Simulation summary

Q: What does r2SCAN give for La2Pt4In5 (Fmmm)?
A: The bare conduction-electron plasma energy Ep is 3.62 eV, the minimum unscreened plasma energy over polarizations is 2.87 eV, the ħω of the lowest plasmon is 12.41 eV, the LSPR quality factor −ε′/ε″ (λ = 633 nm) is 0.11, the opaque-surface solar absorptance α_sol is 43 % and the visible light transmittance of a 10 nm film is 31 %.